DFT results

## S$_{4}$TeZr [No. 10]
vdW-DF-cx results
volume: 23.1 Å³ per atom